DFT results

Task: estimate the r2SCAN result for an O atom (bonded to 3 Ga; 3.35 Å from the defect) at an O vacancy holding two H (charge +2; as one H on metal and a hydroxyl; the missing O was bonded to 2 Ga and 1 Zn; nearest metals Ga at 1.8 Å, Ga at 2.1 Å, Zn at 2.5 Å, Ga at 2.9 Å and Ga at 3.1 Å) in amorphous Ga-Zn oxide (Ga:Zn = 5:1) (remark: such values missed their lab check; a learned potential made the glass).
Answer: NQCC C_Q for ¹⁷O 4.49 MHz and EFG asymmetry parameter η 0.82

Task: estimate the B3LYP-D4/C-PCM result for the second saddle point along the reaction coordinate for Si–O cleavage by H2PO4⁻ in water (SiO2 modeled as a Si(OSiH3)3-OSiH3 cluster) (3 further explicit waters, etchant at 1 mol/L, associative path; at this point: Si-O breaks and H transfer).
Answer: Si–O(leaving group) distance 1.877 Å and magnitude of the imaginary wavenumber 561 1/cm

Q: What does r²SCAN+rVV10 give for the reaction Ge-Se + H2O → Ge-OH + H-Se of one molecule with one Ge-Se bond in GeSe2 glass (one 2.39 Å bond taken as typical, in a 78° Ge–Se–Ge linkage with 4 Se on the attacked Ge and 2 Ge on the leaving-group Se, once the product has formed) (remark: a learned potential made the glass)?
A: The QTAIM charge of the attacked Ge center is 1.35 e, the QTAIM charge of the leaving Se atom is -0.18 e, the QTAIM charge of the molecule's O atom is -1.24 e and the net Bader charge on the transferring H is -0.04 e.

Task: estimate the PBEsol on r²SCAN geometries result for Sb diffusing interstitially in hexagonal NbB2 (space group P6/mmm) (remark: not checked against measurements).
Answer: activation energy for migration within the (001) plane 2.02 eV, upper bound on the 3D migration barrier 4.21 eV, dissolution energy of Sb at the rate-limiting saddle point (reference: bulk antimony) 15.84 eV, true interstitial energy above the ground-state configuration on a host lattice site 0.45 eV and diffusion barrier between interstitial sites, excluding paths that rest on a host atom's site 4.12 eV

Q: What does r²SCAN on HSE06 geometries give for Ti on B's site in BN (space group F-43m) (charge 0, spin 1/2, about D2d symmetry, nucleus: Ti with 4 N at 1.85 Å, part of the defect and with the most spin) (remark: transition-metal guests' couplings missed their lab check; the orbital term is left out, and may be large; in a test radical the isotropic part was over 25% off the all-electron value)?
A: The axial component of the ⁴⁷Ti hyperfine tensor, (A∥ − a_iso)/2 is 14.4 MHz.

Task: estimate the r2SCAN result for oxygen interstitial defect in a-In-Ga-O, In/Ga = 1/1 (site hosting a peroxide anion at net defect charge 0, cation–O distances 1.90 Å (Ga), 2.18 and 2.53 Å (both In) for one atom, 2.13 and 2.43 Å (both In) for the other) (remark: a learned potential made the glass; not checked against measurements, and a related check on crystals missed; the RPA puts such levels lower in energy; one site in one model).
Answer: charge-state transition level (2-/0) under the CBM 1.05 eV

Task: estimate the ωB97M-V/SMD//B3LYP-D4 result for H2O2-mediated Hf–O bond scission in the HfO2 model cluster Hf(OH)2F-OHf(OH)3 in water without cleavage of the etchant's O–O bond (extra explicit waters: 3, etchant: 1 M, path: new group binds to the metal first) (remark: this method missed its lab check; the metal has fewer neighbors than in many solids, so may react far more easily than its film; the metal may hold too few waters; ωB97M-V's barriers on metals are below measured ones; forms with a further bridge, which can be much lower, were left out).
Answer: overall free-energy barrier ΔG‡ (25 °C, largest climb from the reactants or any earlier minimum) 64.5 kJ mol⁻¹ and log10 of the reaction rate per bond in 1/s from the Eyring equation at 25 °C with 1 M etchant 1.5

Q: What does r2SCAN give for a dangling bond on an As atom bonded to one Al, one Ga and one In, near the interface of Al2O3 with As-terminated In0.5Ga0.5As(001) (1.1 Å into the In0.5Ga0.5As from interface 1, the upper As-terminated (001) face of In0.5Ga0.5As against Al2O3, total charge 0, reaction: As-H + H′2 → As-H′ + HH′) (remark: one path at one site in one model; an end point may not be fully relaxed; more than one step, with one saddle converged; not checked against measurements)?
A: The transition-state energy E_TS referenced to the isolated neutral passivated dangling bond and H2(g) is 1.24 eV.

Q: What does harmonic transition-state theory on RPBE//rev-vdW-DF2 give for the dissociation of adsorbed CH3OH into adsorbed CH2OH and H on Mo(110) at an EtCp precoverage of 2.3 nm⁻² (surface cell area 1.75 nm²) (remark: the reactant is unbound in this method, so this means little)?
A: The log10 of the forward rate coefficient in s⁻¹ at 200 °C is 1.2, the log10 of the forward rate coefficient in s⁻¹ at 300 °C is 3.0 and the log10 of the forward rate coefficient in s⁻¹ at 400 °C is 4.2.

Task: estimate the r2SCAN result for the recoil ejection of HfCl3 from the surface of chlorinated monoclinic HfO2(-111) bearing 2.3 terminal Cl/nm² and 6.9 μ-Cl/nm² (collective kick of the HfCl3 unit (shared ligands in) along the surface normal, outward, 4 Hf–O and 5 Cl–Hf bonds to the surface, Hf at −2.16 Å relative to the highest atom, 1.31 nm² cell, 0 K).
Answer: mean length of its Hf-O bonds to the surface before the kick 2.05 Å, mean length of its Cl-Hf bonds to the surface before the kick 2.75 Å, mean hafnium-chlorine bond length within the group before the kick 2.60 Å, sum of Bader charges over the group's atoms prior to recoil 0.60 e, Bader effective charge of the struck hafnium atom before momentum transfer 2.54 e and avg. Bader charge (bonded Hf neighbors, pre-kick) 2.57 e

Task: estimate the RPBE result for an ordered alloy with Cd on 1 of 16 W sites in W (space group Im-3m) (neutral W15Cd cell of symmetry Pm-3m, in tension along [100], other stresses relaxed).
Answer: true axial stress σ_t under 1% tensile strain 3.15 GPa, true axial stress σ_t under 2.5% tensile strain 7.45 GPa, true axial stress σ_t under 5% tensile strain 13.4 GPa, true axial stress σ_t under 7.5% tensile strain 17.5 GPa, true axial stress σ_t under 10% tensile strain 19.5 GPa and true axial stress σ_t under 12.5% tensile strain 19.9 GPa

Q: What does rev-vdW-DF2//r²SCAN+rVV10 give for the reaction Y* + 3 F* + HCl(g) → YF2Cl(g) + HF(g) at the added Y atom (originally bonded to 6 F) on YF3(010) with a single YF3 unit added (1.66 nm² surface cell) (remark: r2SCAN+rVV10 missed its lab check on which materials etch)?
A: The ΔE_rxn per atom removed (overall reaction) is 3.07 eV.